Calculated properties

WC gives BeAg2TiS4 (I-42m) a computed band gap of 0.86 eV.